First-principles data

C14 Laves phase KAu2, DFT-r2SCAN optimised crystal structure by LAK => mean Fermi velocity 10.0 ×10⁵ m/s
Sc3PbC in Pm-3m, #221, DFT-r2SCAN optimised crystal structure by r2SCAN + spin-orbit coupling => mean Fermi velocity 3.51 ×10⁵ m/s